DFT results

In3GaSn2 (Cmmm) was studied in r2SCAN meta-GGA, where its imaginary part of the dielectric constant due to interband transitions at 0.5 eV equals 111, its imaginary part of the dielectric constant due to interband transitions at 0.75 eV equals 74, its imaginary part of the dielectric constant due to interband transitions at 1 eV equals 47, its imaginary part of the dielectric constant due to interband transitions at 1.25 eV equals 43, its imaginary part of the dielectric constant due to interband transitions at 1.5 eV equals 46 and its imaginary part of the dielectric constant due to interband transitions at 2 eV equals 27. TiIrGe (P-62c, No. 190) was studied in r2SCAN meta-GGA, where its imaginary part of the dielectric constant due to interband transitions at 3 eV equals 24 and its imaginary part of the dielectric constant due to interband transitions at 5 eV equals 13. Within r2SCAN meta-GGA, Rh8Al (I4/mmm, No. 139) is found to have an imaginary part of the dielectric constant due to interband transitions at 0.5 eV of 235, an imaginary part of the dielectric constant due to interband transitions at 0.75 eV of 115, an imaginary part of the dielectric constant due to interband transitions at 1 eV of 78, an imaginary part of the dielectric constant due to interband transitions at 1.25 eV of 59, an imaginary part of the dielectric constant due to interband transitions at 1.5 eV of 44 and an imaginary part of the dielectric constant due to interband transitions at 2 eV of 28. Within r2SCAN meta-GGA, MgHfZr6 (P4/mmm) is found to have an imaginary part of the dielectric constant due to interband transitions at 0.5 eV of 84, an imaginary part of the dielectric constant due to interband transitions at 0.75 eV of 62, an imaginary part of the dielectric constant due to interband transitions at 1 eV of 47, an imaginary part of the dielectric constant due to interband transitions at 1.25 eV of 40, an imaginary part of the dielectric constant due to interband transitions at 1.5 eV of 33 and an imaginary part of the dielectric constant due to interband transitions at 2 eV of 23. Y4GeTeS2 (P2/m, No. 10) was studied in r2SCAN meta-GGA, where its imaginary part of the dielectric constant due to interband transitions at 0.5 eV equals 13, its imaginary part of the dielectric constant due to interband transitions at 0.75 eV equals 5.8, its imaginary part of the dielectric constant due to interband transitions at 1 eV equals 8.8, its imaginary part of the dielectric constant due to interband transitions at 1.25 eV equals 8.7, its imaginary part of the dielectric constant due to interband transitions at 1.5 eV equals 7.1 and its imaginary part of the dielectric constant due to interband transitions at 2 eV equals 7.9. Within r²SCAN+rVV10, Y4RuSe2 (Cmcm, No. 63) is found to have an imaginary part of the dielectric constant due to interband transitions at 3 eV of 8.2 and an imaginary part of the dielectric constant due to interband transitions at 5 eV of 7.6. YZrPt2 (P2_1/m, No. 11) was studied in r2SCAN meta-GGA, where its imaginary part of the dielectric constant due to interband transitions at 0.5 eV equals 81, its imaginary part of the dielectric constant due to interband transitions at 0.75 eV equals 60, its imaginary part of the dielectric constant due to interband transitions at 1 eV equals 40, its imaginary part of the dielectric constant due to interband transitions at 1.25 eV equals 25, its imaginary part of the dielectric constant due to interband transitions at 1.5 eV equals 14 and its imaginary part of the dielectric constant due to interband transitions at 2 eV equals 12. Within r2SCAN meta-GGA, La4CuGe8 (Pmm2, No. 25) is found to have an imaginary part of the dielectric constant due to interband transitions at 0.5 eV of 51, an imaginary part of the dielectric constant due to interband transitions at 0.75 eV of 27, an imaginary part of the dielectric constant due to interband transitions at 1 eV of 28, an imaginary part of the dielectric constant due to interband transitions at 1.25 eV of 24, an imaginary part of the dielectric constant due to interband transitions at 1.5 eV of 22 and an imaginary part of the dielectric constant due to interband transitions at 2 eV of 16. HfZnAl4 (Cmmm) was studied in r2SCAN meta-GGA, where its imaginary part of the dielectric constant due to interband transitions at 0.5 eV equals 54, its imaginary part of the dielectric constant due to interband transitions at 0.75 eV equals 50, its imaginary part of the dielectric constant due to interband transitions at 1 eV equals 40, its imaginary part of the dielectric constant due to interband transitions at 1.25 eV equals 39, its imaginary part of the dielectric constant due to interband transitions at 1.5 eV equals 46 and its imaginary part of the dielectric constant due to interband transitions at 2 eV equals 42. PdAu2In2 (R-3m, No. 166) was studied in r2SCAN meta-GGA, where its imaginary part of the dielectric constant due to interband transitions at 0.5 eV equals 8.8, its imaginary part of the dielectric constant due to interband transitions at 0.75 eV equals 8.1, its imaginary part of the dielectric constant due to interband transitions at 1 eV equals 11, its imaginary part of the dielectric constant due to interband transitions at 1.25 eV equals 15, its imaginary part of the dielectric constant due to interband transitions at 1.5 eV equals 14 and its imaginary part of the dielectric constant due to interband transitions at 2 eV equals 15. Within r2SCAN meta-GGA, SrAg2As2 (P4/nmm, No. 129) is found to have an imaginary part of the dielectric constant due to interband transitions at 3 eV of 9.5 and an imaginary part of the dielectric constant due to interband transitions at 5 eV of 7.5. Within r2SCAN meta-GGA, MoCr3 (Fm-3m, No. 225) is found to have an imaginary part of the dielectric constant due to interband transitions at 3 eV of 34 and an imaginary part of the dielectric constant due to interband transitions at 5 eV of 13. Within r2SCAN meta-GGA, Zr3Si (Pnma, No. 62) is found to have an imaginary part of the dielectric constant due to interband transitions at 0.5 eV of 64, an imaginary part of the dielectric constant due to interband transitions at 0.75 eV of 46, an imaginary part of the dielectric constant due to interband transitions at 1 eV of 37, an imaginary part of the dielectric constant due to interband transitions at 1.25 eV of 28, an imaginary part of the dielectric constant due to interband transitions at 1.5 eV of 27 and an imaginary part of the dielectric constant due to interband transitions at 2 eV of 21. Within r2SCAN meta-GGA, NiZn2Al6 (P-62m, No. 189) is found to have an imaginary part of the dielectric constant due to interband transitions at 3 eV of 18 and an imaginary part of the dielectric constant due to interband transitions at 5 eV of 3.6. ordered Hf0.5Zr0.5Al (Amm2, No. 38) was studied in r2SCAN meta-GGA, where its imaginary part of the dielectric constant due to interband transitions at 0.5 eV equals 25, its imaginary part of the dielectric constant due to interband transitions at 0.75 eV equals 25, its imaginary part of the dielectric constant due to interband transitions at 1 eV equals 22, its imaginary part of the dielectric constant due to interband transitions at 1.25 eV equals 18, its imaginary part of the dielectric constant due to interband transitions at 1.5 eV equals 17 and its imaginary part of the dielectric constant due to interband transitions at 2 eV equals 16. Ca3Au2Si3 (Cmcm, No. 63) was studied in r2SCAN meta-GGA, where its imaginary part of the dielectric constant due to interband transitions at 3 eV equals 9.8 and its imaginary part of the dielectric constant due to interband transitions at 5 eV equals 6.9. Within r2SCAN meta-GGA, Nb5Pd2 (I4/mmm, No. 139) is found to have an imaginary part of the dielectric constant due to interband transitions at 0.5 eV of 103, an imaginary part of the dielectric constant due to interband transitions at 0.75 eV of 68, an imaginary part of the dielectric constant due to interband transitions at 1 eV of 51, an imaginary part of the dielectric constant due to interband transitions at 1.25 eV of 34, an imaginary part of the dielectric constant due to interband transitions at 1.5 eV of 25 and an imaginary part of the dielectric constant due to interband transitions at 2 eV of 26. La2RhSi (Amm2) was studied in r2SCAN meta-GGA, where its imaginary part of the dielectric constant due to interband transitions at 0.5 eV equals 48, its imaginary part of the dielectric constant due to interband transitions at 0.75 eV equals 41, its imaginary part of the dielectric constant due to interband transitions at 1 eV equals 35, its imaginary part of the dielectric constant due to interband transitions at 1.25 eV equals 30, its imaginary part of the dielectric constant due to interband transitions at 1.5 eV equals 24 and its imaginary part of the dielectric constant due to interband transitions at 2 eV equals 21. Within r2SCAN meta-GGA, Hf6NiIr5 (Immm, No. 71) is found to have an imaginary part of the dielectric constant due to interband transitions at 3 eV of 12 and an imaginary part of the dielectric constant due to interband transitions at 5 eV of 14. Within r²SCAN+rVV10, Ga2TaNb2S6 (R32, No. 155) is found to have an imaginary part of the dielectric constant due to interband transitions at 0.5 eV of 4.8, an imaginary part of the dielectric constant due to interband transitions at 0.75 eV of 5.5, an imaginary part of the dielectric constant due to interband transitions at 1 eV of 1.9, an imaginary part of the dielectric constant due to interband transitions at 1.25 eV of 0.40, an imaginary part of the dielectric constant due to interband transitions at 1.5 eV of 0.17 and an imaginary part of the dielectric constant due to interband transitions at 2 eV of 6.1. Within r2SCAN meta-GGA, SrLaSn (P63/mmc) is found to have an imaginary part of the dielectric constant due to interband transitions at 3 eV of 12 and an imaginary part of the dielectric constant due to interband transitions at 5 eV of 6.6. LaRh2AsP (P4/nmm, No. 129) was studied in r2SCAN meta-GGA, where its imaginary part of the dielectric constant due to interband transitions at 0.5 eV equals 62, its imaginary part of the dielectric constant due to interband transitions at 0.75 eV equals 39, its imaginary part of the dielectric constant due to interband transitions at 1 eV equals 27, its imaginary part of the dielectric constant due to interband transitions at 1.25 eV equals 23, its imaginary part of the dielectric constant due to interband transitions at 1.5 eV equals 19 and its imaginary part of the dielectric constant due to interband transitions at 2 eV equals 14. Within r²SCAN+rVV10, Sc2SnTe (I4_1/amd, No. 141) is found to have an imaginary part of the dielectric constant due to interband transitions at 3 eV of 13 and an imaginary part of the dielectric constant due to interband transitions at 5 eV of 6.9. ScTaRh6 (Fm-3m, No. 225) was studied in r2SCAN meta-GGA, where its imaginary part of the dielectric constant due to interband transitions at 3 eV equals 25 and its imaginary part of the dielectric constant due to interband transitions at 5 eV equals 9.7. Within r2SCAN meta-GGA, LaCeVN4 (Cmcm) is found to have an imaginary part of the dielectric constant due to interband transitions at 0.5 eV of 6.3, an imaginary part of the dielectric constant due to interband transitions at 0.75 eV of 5.3, an imaginary part of the dielectric constant due to interband transitions at 1 eV of 6.0, an imaginary part of the dielectric constant due to interband transitions at 1.25 eV of 8.9, an imaginary part of the dielectric constant due to interband transitions at 1.5 eV of 11 and an imaginary part of the dielectric constant due to interband transitions at 2 eV of 12. Sc4Cu2AgAl (R-3m) was studied in r2SCAN meta-GGA, where its imaginary part of the dielectric constant due to interband transitions at 0.5 eV equals 59, its imaginary part of the dielectric constant due to interband transitions at 0.75 eV equals 22, its imaginary part of the dielectric constant due to interband transitions at 1 eV equals 13, its imaginary part of the dielectric constant due to interband transitions at 1.25 eV equals 12, its imaginary part of the dielectric constant due to interband transitions at 1.5 eV equals 13 and its imaginary part of the dielectric constant due to interband transitions at 2 eV equals 12. Within r²SCAN+rVV10, RbCd4As2P (R-3m, No. 166) is found to have an imaginary part of the dielectric constant due to interband transitions at 3 eV of 13 and an imaginary part of the dielectric constant due to interband transitions at 5 eV of 7.9. CeCu2Ge2 (I4/mmm) was studied in r2SCAN meta-GGA, where its imaginary part of the dielectric constant due to interband transitions at 0.5 eV equals 41, its imaginary part of the dielectric constant due to interband transitions at 0.75 eV equals 57, its imaginary part of the dielectric constant due to interband transitions at 1 eV equals 35, its imaginary part of the dielectric constant due to interband transitions at 1.25 eV equals 28, its imaginary part of the dielectric constant due to interband transitions at 1.5 eV equals 24 and its imaginary part of the dielectric constant due to interband transitions at 2 eV equals 18. Sc6Sn2O (P-3m1, No. 164) was studied in r2SCAN meta-GGA, where its imaginary part of the dielectric constant due to interband transitions at 0.5 eV equals 44, its imaginary part of the dielectric constant due to interband transitions at 0.75 eV equals 24, its imaginary part of the dielectric constant due to interband transitions at 1 eV equals 16, its imaginary part of the dielectric constant due to interband transitions at 1.25 eV equals 17, its imaginary part of the dielectric constant due to interband transitions at 1.5 eV equals 15 and its imaginary part of the dielectric constant due to interband transitions at 2 eV equals 16. La2Ag2Si3 (Cmcm) was studied in r2SCAN meta-GGA, where its imaginary part of the dielectric constant due to interband transitions at 0.5 eV equals 39, its imaginary part of the dielectric constant due to interband transitions at 0.75 eV equals 27, its imaginary part of the dielectric constant due to interband transitions at 1 eV equals 19, its imaginary part of the dielectric constant due to interband transitions at 1.25 eV equals 18, its imaginary part of the dielectric constant due to interband transitions at 1.5 eV equals 19 and its imaginary part of the dielectric constant due to interband transitions at 2 eV equals 22. Within r2SCAN meta-GGA, ordered HfPdCuIn0.5Ga0.5 (P-4m2, No. 115) is found to have an imaginary part of the dielectric constant due to interband transitions at 0.5 eV of 14, an imaginary part of the dielectric constant due to interband transitions at 0.75 eV of 19, an imaginary part of the dielectric constant due to interband transitions at 1 eV of 26, an imaginary part of the dielectric constant due to interband transitions at 1.25 eV of 30, an imaginary part of the dielectric constant due to interband transitions at 1.5 eV of 26 and an imaginary part of the dielectric constant due to interband transitions at 2 eV of 15. Within r2SCAN meta-GGA, Mg3In3Sn2 (Pmmm) is found to have an imaginary part of the dielectric constant due to interband transitions at 3 eV of 8.7 and an imaginary part of the dielectric constant due to interband transitions at 5 eV of 1.4.